| Compound | Symmetry | System | Method | Remark | Result |
|---|---|---|---|---|---|
| Ta3Al | Cmcm | (001) surface, 9.3 Å film | DFT-PBEsol | - | density of states within about 0.2 eV of the Fermi level 0.811 states/eV per atom |
| orthorhombic intermetallic MnFe2Ni3 (010) surface | #38 | t_film = 6.9 Å | DFT-r2SCAN | - | density of states within about 0.2 eV of the Fermi level 0.853 states/eV per atom; spin polarisation near the Fermi level -62.86 %; largest spin moment on one atom 3.979 μB |
| intermetallic Y5RuCu4 | - | (110)-cut slab, ~7 Å thick, outermost Cu replaced by Ag | DFT (LDA) | - | density of states within about 0.2 eV of the Fermi level 0.870 states/eV per atom |
| intermetallic Ti4Ir3 | - | (10-10)-cut slab, thickness ≈ 13 Å | HISS | doubtful: the average over energy may be far from the value at the Fermi level itself, and can even change the other way | density of states within about 0.2 eV of the Fermi level 0.334 states/eV per atom |
| orthorhombic intermetallic MgScZr2 | #25 | - | DFT-HSE06 | - | density of states within about 0.2 eV of the Fermi level 0.593 states/eV per atom; mean Fermi velocity 3.216 10⁵ m/s |
| Ca5Au4Ge | P4/mmm | (110) surface, 5.0 Å film | DFT-r2SCAN | doubtful | density of states within about 0.2 eV of the Fermi level 0.531 states/eV per atom |
| CuClI | C2/m | sheet, 2 layers | PBEsol+D3(BJ) | - | density of states within about 0.2 eV of the Fermi level 0.660 states/eV per atom |
| rhombohedral intermetallic Co3PtCu3 (11-20) surface | #160 | t_film = 3.8 Å | DFT-r2SCAN | - | density of states within about 0.2 eV of the Fermi level 0.568 states/eV per atom; spin polarisation near the Fermi level -38.12 %; largest spin moment on one atom 2.164 μB |